Calculated properties

## molybdenum ruthenium germanide (MoRuGe4) (P2_1/m)
DFT (PBEsol) results
atomic volume: 15 Å3/atom